RbAuNpTe3 (space group Cmcm) by r²SCAN+rVV10 → electron occupation of the 4p subshell per rubidium atom 6.0, band center ε_4p − E$_{VBM}$ of occupied Rb states -11.15 eV, electron occupation of the 5d subshell per gold atom 9.7, band center ε_5d − E$_{VBM}$ of occupied Au states -3.91 eV, electron occupation of the 6d subshell per neptunium atom 2.4, electron occupation of the 5f subshell per neptunium atom 4.1
C32H36Cl2N4O4Ru (space group P-1) by r²SCAN+rVV10 → electron occupation of the 2p subshell per carbon atom 2.7, band center ε_2p − E$_{VBM}$ of occupied C states -5.89 eV, electron occupation of the 2p subshell per oxygen atom 4.6, band center ε_2p − E$_{VBM}$ of occupied O states -5.15 eV, electron occupation of the 3p subshell per chlorine atom 5.5, band center ε_3p − E$_{VBM}$ of occupied Cl states -2.96 eV
Al$_{3}$Fe$_{4}$W (space group P4/mmm) by r2SCAN meta-GGA → electron occupation of the 5d subshell per tungsten atom 5.0, band center ε_5d − E$_{F}$ of occupied W states -2.67 eV, electron occupation of the 3d subshell per iron atom 6.9, band center ε_3d − E$_{F}$ of occupied Fe states -2.34 eV, electron occupation of the 3p subshell per aluminum atom 2.4, band center ε_3p − E$_{F}$ of occupied Al states -4.00 eV
Ni$_{14}$SiV (space group P4/mmm) by r2SCAN meta-GGA → electron occupation of the 3d subshell per vanadium atom 3.9, band center ε_3d − E$_{F}$ of occupied V states -2.76 eV, electron occupation of the 3d subshell per nickel atom 8.8, band center ε_3d − E$_{F}$ of occupied Ni states -2.30 eV, electron occupation of the 3p subshell per silicon atom 3.2, band center ε_3p − E$_{F}$ of occupied Si states -5.21 eV
CaO$_{6}$Ra$_{3}$Sn$_{2}$ (space group P$\bar{3}$m1) by r2SCAN meta-GGA → electron occupation of the 5s subshell per tin atom 1.3, band center ε_5s − E$_{VBM}$ of occupied Sn states -4.85 eV, electron occupation of the 5p subshell per tin atom 1.6, band center ε_5p − E$_{VBM}$ of occupied Sn states -2.56 eV, electron occupation of the 2p subshell per oxygen atom 5.3, band center ε_2p − E$_{VBM}$ of occupied O states -2.24 eV
HfNbPdZr (space group P4mm) by r2SCAN meta-GGA → electron occupation of the 4d subshell per palladium atom 9.2, band center ε_4d − E$_{F}$ of occupied Pd states -3.86 eV
C$_{14}$H$_{18}$BrF$_{2}$NO$_{3}$ (space group P2$_{1}$) by r²SCAN+rVV10 → electron occupation of the 2p subshell per carbon atom 2.7, band center ε_2p − E$_{VBM}$ of occupied C states -4.69 eV, electron occupation of the 1s subshell per hydrogen atom 0.7, band center ε_1s − E$_{VBM}$ of occupied H states -5.01 eV, electron occupation of the 2p subshell per oxygen atom 4.5, band center ε_2p − E$_{VBM}$ of occupied O states -3.42 eV
NpSi (space group Cmcm) by r2SCAN meta-GGA → electron occupation of the 6d subshell per neptunium atom 2.5, band center ε_6d − E$_{F}$ of occupied Np states -2.40 eV, electron occupation of the 5f subshell per neptunium atom 4.1, band center ε_5f − E$_{F}$ of occupied Np states -0.94 eV, electron occupation of the 3p subshell per silicon atom 2.6, band center ε_3p − E$_{F}$ of occupied Si states -2.86 eV
Cu2CdSiSe4 (space group I-42m) by r2SCAN meta-GGA → electron occupation of the 3d subshell per copper atom 9.8, band center ε_3d − E$_{VBM}$ of occupied Cu states -1.72 eV, electron occupation of the 4d subshell per cadmium atom 10, band center ε_4d − E$_{VBM}$ of occupied Cd states -9.01 eV, electron occupation of the 3p subshell per silicon atom 2.3, electron occupation of the 4p subshell per selenium atom 4.8
CaC$_{2}$O$_{4}$N$_{4}$H$_{6}$ (space group P2$_{1}$/c) by r²SCAN+rVV10 → electron occupation of the 1s subshell per hydrogen atom 0.5, band center ε_1s − E$_{VBM}$ of occupied H states -6.83 eV
Ca$_{2}$CoRh$_{2}$ (space group Immm) by r2SCAN meta-GGA → electron occupation of the 3d subshell per cobalt atom 7.6, band center ε_3d − E$_{F}$ of occupied Co states -2.84 eV, electron occupation of the 4d subshell per rhodium atom 8.7, band center ε_4d − E$_{F}$ of occupied Rh states -2.32 eV
FNb$_{3}$O$_{7}$ (space group Cmmm) by r2SCAN meta-GGA → electron occupation of the 4d subshell per niobium atom 2.4, band center ε_4d − E$_{VBM}$ of occupied Nb states -4.17 eV, electron occupation of the 2p subshell per oxygen atom 4.8, band center ε_2p − E$_{VBM}$ of occupied O states -2.68 eV, electron occupation of the 2p subshell per fluorine atom 5.5, band center ε_2p − E$_{VBM}$ of occupied F states -6.52 eV
La$_{2}$NiSi$_{2}$ (space group C2/m) by r2SCAN meta-GGA → electron occupation of the 5d subshell per lanthanum atom 2.2, band center ε_5d − E$_{F}$ of occupied La states -2.20 eV, electron occupation of the 4f subshell per lanthanum atom 0.2, band center ε_4f − E$_{F}$ of occupied La states -1.50 eV, electron occupation of the 3d subshell per nickel atom 8.8, band center ε_3d − E$_{F}$ of occupied Ni states -1.85 eV
AgCa$_{6}$Zn (space group I4/mmm) by r2SCAN meta-GGA → electron occupation of the 4d subshell per silver atom 9.9, band center ε_4d − E$_{F}$ of occupied Ag states -4.92 eV, electron occupation of the 3d subshell per zinc atom 10, band center ε_3d − E$_{F}$ of occupied Zn states -7.19 eV
Na3Rh(NO2)6 (space group R-3m) by r2SCAN meta-GGA → electron occupation of the 4d subshell per rhodium atom 7.7, band center ε_4d − E$_{VBM}$ of occupied Rh states -2.05 eV, electron occupation of the 2p subshell per nitrogen atom 2.5, band center ε_2p − E$_{VBM}$ of occupied N states -7.22 eV, electron occupation of the 2p subshell per oxygen atom 4.5, band center ε_2p − E$_{VBM}$ of occupied O states -3.66 eV
Sc3MgCu2 (space group P4/mmm) by r2SCAN meta-GGA → electron occupation of the 3d subshell per scandium atom 2.0, band center ε_3d − E$_{F}$ of occupied Sc states -1.65 eV, electron occupation of the 3d subshell per copper atom 9.7, band center ε_3d − E$_{F}$ of occupied Cu states -3.42 eV
coesite (O$_{2}$Si) by r2SCAN meta-GGA → electron occupation of the 3p subshell per silicon atom 0.9, band center ε_3p − E$_{VBM}$ of occupied Si states -4.76 eV, electron occupation of the 2p subshell per oxygen atom 5.2, band center ε_2p − E$_{VBM}$ of occupied O states -2.82 eV
Ag$_{3}$HfKS$_{4}$ (space group P$\bar{4}$3m) by r²SCAN+rVV10 → electron occupation of the 3p subshell per potassium atom 6.0, band center ε_3p − E$_{VBM}$ of occupied K states -13.37 eV, electron occupation of the 4d subshell per silver atom 9.8, band center ε_4d − E$_{VBM}$ of occupied Ag states -3.28 eV, electron occupation of the 5d subshell per hafnium atom 3.0, electron occupation of the 3p subshell per sulfur atom 4.8
FeO$_{6}$PdTe (space group C2) by r²SCAN+U → electron occupation of the 3d subshell per iron atom 6.1, band center ε_3d − E$_{VBM}$ of occupied Fe states -3.56 eV, electron occupation of the 4d subshell per palladium atom 7.9, band center ε_4d − E$_{VBM}$ of occupied Pd states -4.71 eV, electron occupation of the 5s subshell per tellurium atom 0.7, band center ε_5s − E$_{VBM}$ of occupied Te states -10.75 eV
Sb$_{3}$Sn$_{4}$ (space group R$\bar{3}$m) by r²SCAN+rVV10 → electron occupation of the 5s subshell per tin atom 1.6, band center ε_5s − E$_{F}$ of occupied Sn states -6.75 eV, electron occupation of the 5p subshell per tin atom 2.3, band center ε_5p − E$_{F}$ of occupied Sn states -3.36 eV, electron occupation of the 5s subshell per antimony atom 1.6, band center ε_5s − E$_{F}$ of occupied Sb states -9.23 eV
CuHgO$_{5}$Pu (space group C2/c) by r²SCAN+U → electron occupation of the 3d subshell per copper atom 9.2, band center ε_3d − E$_{VBM}$ of occupied Cu states -3.96 eV, electron occupation of the 5d subshell per mercury atom 9.7, band center ε_5d − E$_{VBM}$ of occupied Hg states -5.94 eV, electron occupation of the 6d subshell per plutonium atom 1.6, band center ε_6d − E$_{VBM}$ of occupied Pu states -4.10 eV
C$_{2}$H$_{3}$InO$_{5}$ (space group I$\bar{4}$2d) by r²SCAN+rVV10 → electron occupation of the 2p subshell per carbon atom 2.0, band center ε_2p − E$_{VBM}$ of occupied C states -5.63 eV, electron occupation of the 2p subshell per oxygen atom 4.7, band center ε_2p − E$_{VBM}$ of occupied O states -2.81 eV
VPt6Sb (space group P4/mmm) by r2SCAN meta-GGA → electron occupation of the 5p subshell per antimony atom 3.1, band center ε_5p − E$_{F}$ of occupied Sb states -5.88 eV
Na2NiRhF8 (space group Cmmm) by r²SCAN+U → electron occupation of the 3d subshell per nickel atom 8.1, band center ε_3d − E$_{VBM}$ of occupied Ni states -2.18 eV, electron occupation of the 4d subshell per rhodium atom 6.6, band center ε_4d − E$_{VBM}$ of occupied Rh states -3.56 eV, electron occupation of the 2p subshell per fluorine atom 5.6, band center ε_2p − E$_{VBM}$ of occupied F states -3.46 eV